Computed values

- HfBr4 adsorbed on Ru(0001), with a full layer of H in fcc hollows, coverage 0.99 per nm², intact: r2SCAN+rVV10 closest-contact distance between adsorbate Br and surface Ru atoms not bonded to each other 4.01 Å, largest change in d(Br–Hf) from the free to the adsorbed molecule 0.003 Å
- N₂ adsorbed on H-terminated Si(111), with one H on each top Si atom, molecular adsorption, coverage 0.87 nm⁻²: r2SCAN+rVV10 surface deformation energy 0.00 eV, E(adsorbate in adsorbed geometry) − E(relaxed free adsorbate) 0.00 eV, interaction energy between the deformed adsorbate and the deformed surface -0.06 eV, adsorption energy contribution from nonlocal vdW correlation -0.05 eV, ΔZPVE upon adsorption 0.01 eV, harmonic wavenumber of the highest-frequency adsorbate mode 2426 cm⁻¹
- amorphous Ga-Zn oxide (Ga:Zn = 1:1), Ga atom (neighbours O at 1.79, 1.86, 1.89 and 1.90 Å; nearest metal Ga at 2.96 Å; 5.03 Å from the defect) at an O vacancy (charge +1; the missing O was bonded to 1 Ga and 2 Zn; nearest metals Zn at 1.6 Å, Zn at 2.0 Å, Ga at 2.8 Å, Ga at 3.2 Å and Ga at 3.4 Å): LAK on r2SCAN geometries (remark: a learned potential made the glass; this form is never the stable one in HSE06) integrated s spin density within the atom's PAW sphere 0.002 electrons, p spin population ρp inside the atom's PAW sphere 0.002 electrons, atomic d spin population ρd within the PAW radius 0.000 electrons
- second transition state for Si–O bond breaking in aqueous SiO₂ etching by H2O with the aid of H₂SO₄ (cluster model Si(OSiH₃)₂F-OSiH₃), 3 further explicit waters, etchant at 1 mol/L, its parts already together, associative path; at this point: 2 H transfers: B3LYP-D4/C-PCM d(Si–O) for the bond to the leaving group 1.828 Å, abs(ν_imag) 531 cm⁻¹